Calculated properties

| crystal | space group | system | functional | remark | result |
|---|---|---|---|---|---|
| chlorinated m-HfO₂(-111) with 9.2 Cl/nm² | - | top Hf atom (originally bonded to 4 O and 3 Cl) carrying 2 acnac (the surface has 2 Cl fewer; acnac = 4-iminopent-2-en-2-olate), 1.31 nm² surface cell | r2SCAN+rVV10 | includes the strain of a crowded layer | Bader charge of the Hf atom 2.64 e; total Bader charge on the ligands -1.15 e; outward relaxation of the Hf atom 2.68 Å; shortest hafnium–surface bond length 2.03 Å; number of surface atoms still bonded to the Hf atom 2 |
| Sn on Ga's site near the interface of amorphous Al2O3 on amorphous InGaZnO4 | - | 0.4 Å into the amorphous InGaZnO4 from interface 2, at a site bonded to 5 O, Fermi level at the VBM of amorphous InGaZnO4, against grey Sn and α-Ga | HSE | one site in one model; a hybrid's energy for a metal is a doubtful reference; not checked against measurements | formation energy of the defect with charge q = +1 -1.66 eV |
| orthorhombic Ni₂Si | Pnma, orthorhombic | Nb_Si | r²SCAN | - | partial charge on niobium from Bader analysis 1.25 e; local magnetic moment on Nb 0 μB; relaxation volume ΔV_rel 7.8 Å3; minimum Nb-Ni distance 2.42 Å; minimum Nb-Si distance 2.97 Å |
| CuAl2 | I4/mcm | Sc on Cu's site | r²SCAN | not checked against measurements | Sc impurity formation energy, referenced to bulk Sc and bulk Cu 1.70 eV |
| otherwise H-covered Ge(001) with a (2×1) reconstruction | - | reaction Si2H5* + H* → SiH2* + SiH4(g) (elimination from an adsorbed fragment; the group's SiH3 leaves with the other site's H, and its Si atom bonds to that site) at the two atoms of one dimer (Ge-Si2H5 and Ge-H), 2.56 nm² surface cell | r2SCAN+rVV10 | not checked against measurements; a lower path may exist; a spin crossing wasn't calculated | E_act 2.25 eV; reverse barrier from the adsorbed products 1.30 eV |
| WO₃ with an amorphous structure | - | reaction W-O + HF → W-F + H-O of one molecule with one W-O bond, lowest located in a site search for this bond type | r2SCAN+rVV10 | barely checked against measurements; a learned potential made the glass; its cells are open ones, with large voids; probably about 0.2 eV too low, to judge by coupled cluster on molecules; the search is unsure in glasses with a metal; the molecule may have easier ways to react; the attacked bond doesn't fully break; a higher saddle may lie on the way | ΔE‡ (relative to the separated gas molecule and glass) -0.51 eV |
| W_Ga defect near the interface between amorphous HfO₂ and the amorphous InGa₃Zn₂O₈ beneath it | - | layer: amorphous InGa₃Zn₂O₈, distance from interface 2: 0.9 Å, bonded atoms: 4 O | HSE | one site in one model; includes a wider rearrangement of the stack; not converged with the cell's size | effective Hubbard correlation energy U of the defect at charge +2 0.85 eV |
| amorphous SiOₓ with x = 1.75 (modelled as Si40O70) | - | reaction Si-O + HCl → Si-Cl + H-O of one molecule with one Si-O bond, at one 1.63 Å bond picked as typical, with the attacked Si bonded to 4 O, and the leaving O to 2 Si at an angle of 137° to the bond | PBE0-D3(BJ) on r2SCAN+rVV10 geometries | the glass is a bond-switching model | calculated supercell bandgap at the Γ point prior to insertion of the molecule 6.54 eV; calculated supercell band gap at Γ with the unreacted molecule nearby 6.54 eV; calculated electronic gap of the cell at k = 0 in the transition state (TS) 6.53 eV; calculated product-state energy gap of the cell at the Gamma point 6.51 eV |
| ZnO in the P63mc structure containing 5.9×10²⁰ molybdenum impurities per cubic centimeter on 1.39% of the zinc lattice positions | - | neutral dopant in a 3m configuration, repeated periodically, cell clamped at the dopant-free r2SCAN lattice, SO coupling ignored | TASK on r2SCAN geometries | not checked against measurements | net magnetisation per impurity atom 2.21 μB; local magnetization on Mo 1.85 μB; moment carried by the atoms neighbouring molybdenum 0.03 μB |
| rutile-phase TiO₂ containing 1 Sc and 1 V in place of Ti atoms per 16 formula units | - | lowest-energy configuration in the search, zero-stress geometry, symmetry Cm, a ≤ b along the parent rutile axes | LDA | not checked against measurements; the cell is polar, so this may be a frozen ferroelectric's response; undoped rutile TiO2 comes out much too soft; includes local shifts around the defects | ionic polarization calculated from formal charges 6.8 μC/cm2 |
| amorphous InGaZnO_x (In/Ga/Zn molar ratio 1/1/4) | - | O atom (bonded to 2 In, 1 Ga and 1 Zn at 1.84 to 2.17 Å), melt-quench model no. 6, without defects | r²SCAN | such values missed their lab check; a learned potential made the glass | ¹⁷O C_Q -2.24 MHz; quadrupolar asymmetry 0.18 |
| amorphous InGaZnO_x (In/Ga/Zn molar ratio 5/1/6) | - | O atom (bonded to 2 In and 1 Zn; 2.62 Å from the defect) at interstitial H (charge -1; as H on metal; nearest metals Zn at 1.7 Å, In at 1.9 Å, Zn at 2.2 Å, Zn at 3.3 Å and In at 3.5 Å) | HSE06 on r2SCAN geometries | such values missed their lab check; a learned potential made the glass; usually not the lowest form at this charge | ¹⁷O C_Q 4.46 MHz |
| Sc on Hf's site in free-standing monolayer 1T-HfS2 | - | - | dielectric-dependent range-separated hybrid r2SCAN | a shallow level, mostly set by the cell's size; depends on the cell's size; such values missed their lab check | (0/-) level relative to the valence band maximum 0.67 eV; (0/-) level's depth below the conduction band minimum 2.38 eV; CTL (0/-1) w.r.t. vacuum -6.82 eV |
| anatase O₂Ti | - | Al_Ti–F_O, charge +1, spin 1/2, about C1 symmetry, nucleus: Al with 5 O at 1.84 to 1.94 Å and 1 F at 1.90 Å, part of the defect, 1.94 Å from the atom with the most spin | r2SCAN on HSE06 geometries | a lower, rearranged state exists; the isotropic part lacks core polarization | isotropic hyperfine parameter a for ²⁷Al -16.9 MHz; ²⁷Al dipolar hyperfine coupling b (A∥ = a_iso + 2b) 0.96 MHz |
| (Ca, Ti) co-doped layered hexagonal AlN with 8.33% Ca and 8.33% Ti on the cation sites, layers held flat | - | εxx = εyy = +1% referred to the wurtzite phase's (0001) plane, one SQS realization, Al₄₀Ca₄Ti₄N₄₈ | r2SCAN+rVV10 | not checked against measurements | energy relative to the wurtzite film 296.9 meV per formula unit |
| the aqueous reaction H3PO4 + Al(OH)2(AsH2)(H2O) → P(O)(OH)2(OAl(OH)2(H2O)) + AsH3 | - | undissociated molecules at 1 mol/L in pure water, no explicit solvent | ωB97M-V/C-PCM//B3LYP-D4 | checked against only a few measurements | ΔrG(25 °C) -127.7 kJ/mol |
| aqueous cleavage of the Ge-Ge bond of GeH₂(OH)-GeH₃ (a cluster model of germanium) by HF with H₃O⁺ | - | extra explicit H2O: 3, etchant: 1 mol/L, preassociated, pathway: direct, no adduct | r2SCAN-D4/SMD//B3LYP-D4 | this method missed its lab check; ωB97M-V's barriers for Ge and SiGe are far above those from measured etch rates | Δ‡G at 25 °C (greatest increase from the reactants or any preceding local minimum) 148.8 kJ/mol; log10 of the reaction rate per bond in 1/s from the Eyring equation at 25 °C with the preassociated etchant complex at 1 M -13.3 |
| technetium-doped 2H-MoSe₂ (P63/mmc) at a doping level of 6.7×10²⁰ atoms/cm³ (4.17% Mo-site substitution) | - | bulk, supercell with neutral dopants, fixed undoped r2SCAN+rVV10 lattice, Wyckoff site symmetry mm2, spin-orbit coupling omitted | r2SCAN on r2SCAN+rVV10 geometries | not checked against measurements; another form is close in energy, and other methods may prefer it; other states lie between the host-like edges | calculated doped-minus-undoped band gap difference using the host-like band edges -0.006 eV |
| orthorhombic IrSi | Pnma, orthorhombic | neutral V_Ir | PBEsol on r2SCAN geometries | not checked against measurements | formation energy referenced to bulk Ir 1.80 eV |
| gaseous BCl(NH2) | - | name: amidochloroboron | binary-encounter-Bethe (BEB) theory on G0W0 levels//ωB97X-D3(BJ) | not checked against measurements | total EI cross section (70 eV) 8.09 Å²; total EI cross section (100 eV) 7.79 Å²; total EI cross section (200 eV) 6.07 Å²; total EI cross section (500 eV) 3.51 Å²; total EI cross section (1000 eV) 2.12 Å² |
| antipolar orthorhombic (Pbca) Hf0.25Zr0.75O2 with Ba on 6.25% of the cation sites and compensating vacancies on 3.12% of the O sites | - | stress-free, one quasi-random Zr23Hf7Ba2O62 cell | HSE06 on r2SCAN+rVV10 geometries | not checked against measurements | energy relative to the polar orthorhombic Pca2_1 phase -19.4 meV per formula unit |
| amorphous InGaZnO_x (In/Ga/Zn molar ratio 2/1/3) | - | O atom (bonded to 3 In and 1 Ga; to 3 In without the defect; 2.71 Å from the defect) at interstitial H (charge +1; as a hydroxyl; nearest metals Zn at 2.3 Å, Ga at 2.5 Å, Ga at 2.6 Å, In at 2.6 Å and In at 2.9 Å) | LAK on r2SCAN geometries | such values missed their lab check; a learned potential made the glass | ¹⁷O C_Q 1.49 MHz |
| amorphous In-Ga oxide (In:Ga = 1:5) | - | O atom (bonded to 1 In and 2 Ga at 1.85 to 2.22 Å), defect-free, quenched sample 8 | r²SCAN | such values missed their lab check; a learned potential made the glass | ¹⁷O C_Q -5.40 MHz; quadrupolar asymmetry 0.52 |
| AlN | - | B_Al–Ga_Al, charge +1, spin 1/2, about C1 symmetry, nucleus: B with 3 N at 1.52 to 1.53 Å, part of the defect, 2.7 Å from the atom with the most spin | r2SCAN on HSE06 geometries | - | e²qQ/h for ¹¹B 3.69 MHz; site spin magnetisation (Voronoi-cell integration) -0.001 electrons |
| freestanding (101)-oriented tetragonal ZrO₂ (P42/nmc) thin film with a thickness of 6 cation layers | - | 1 La on Zr sites and 1 F on O sites per 45 Å² cell, second cation layer from the surface, unterminated, Miller indices referred to a 3.6 × 3.6 × 5.2 Å cell | PBEsol on r2SCAN+rVV10 geometries | not checked against measurements | E_sol(La), hexagonal La₂O₃ and HF consumed, monoclinic ZrO₂ and H₂O released -1.118 eV per La; ΔE_vac(doped) − ΔE_vac(undoped) with ΔE_vac taken as dopant-side face minus far face 0.25 eV |
| a single Ti adatom on Cu(110) under 3% of biaxial tension | - | - | transition-state theory on PBEsol with r2SCAN+rVV10's prefactor | not checked against measurements; the adatom is metastable, as it's lower once it enters or rearranges the surface | adatom hop rate per path along the second-easiest diffusion direction at 25 °C 3.6e-13 s⁻¹; adatom hop rate per path along the second-easiest diffusion direction at 100 °C 3.7e-08 s⁻¹; adatom hop rate per path along the second-easiest diffusion direction at 250 °C 0.019 s⁻¹; adatom hop rate per path along the second-easiest diffusion direction at 400 °C 28 s⁻¹ |
| rock-salt MgO supercell with 2 of its 16 Mg atoms replaced by Zn | - | one quasi-random cell, stress-free, space group Fmmm, pseudocubic axes a ≤ b ≤ c | PBEsol on r2SCAN+rVV10 geometries | not checked against measurements | average a-axis dynamical effective charge of oxygen -2.01 e; average Born dynamical charge of O along b -2.01 e; average c-axis Born charge of oxygen -2.01 e |
| 4H-CSi | - | Au_Si, 4H polytype, charge -1, spin 1, on the hexagonal site of Si, about Cs symmetry, nucleus: Au with 4 C at 2.13 to 2.14 Å, part of the defect and with the most spin | r2SCAN on HSE06 geometries | transition-metal guests' couplings missed their lab check; the ground state is unsure; the orbital term is left out, and may be large | isotropic HFCC of gold-197 -61.7 MHz; ¹⁹⁷Au anisotropic hyperfine coupling b (A∥ = a + 2b) -10.9 MHz |
| OH-covered a-InGaZnO₄ with 6.9 OH sites per nm² | - | reaction O-H* + In(NMe2)3 → O-In(NMe2)2* + HNMe2 (first ligand exchange), 1.16 nm² supercell | HSE06-D3(BJ)//r2SCAN+rVV10 | r2SCAN+rVV10 missed its lab check on barriers; a barrierless path may exist; a higher saddle may lie on the way; a lower path may exist; one patch of a glass that a learned potential made; the path ends above the lowest product, and the step's own rise may be far lower | effective barrier with desorption included (largest climb from any state to a later one along the reaction path) 1.34 eV |
| one adsorbed In atom on an Nb(110) substrate | - | - | r2SCAN+rVV10 | - | shortest distance to an Nb atom at the most stable adsorption site 2.86 Å; zad − z_top(clean) at the lowest-energy site 2.27 Å; Bader charge q in the most favorable site -0.14 e; abs(ms) of the adatom from Hirshfeld partitioning, lowest-energy adsorption site 0.00 μB |
| an O vacancy with added NH near the interface of amorphous Al2O3 on β-Ga2O3(-201) | - | 1.1 Å into the amorphous Al2O3 from interface 1 | r²SCAN | one site in one model; one charge is only metastable; the glass itself may hold the carrier; the passivant doesn't stay bonded at the defect; its depth differs with its charge; the same calculation in HSE06 missed its lab check | (+2/+1) CTL referenced to the VBM of β-Ga₂O₃ 0.28 eV |
| hydroxylated α-Al2O3(0001), with 5.1 terminal OH and 5.1 bridging OH per nm² | - | O atom (bonded to C, and to Al of the surface) of intact adsorbed acetic acid, coverage 0.73 per nm² | PBEsol ΔSCF on r2SCAN+rVV10 geometries | not checked against measurements; a bond of the surface opens | O 1s XPS chemical shift referenced to the O atom bonded to C in the free AcOH molecule 0.99 eV |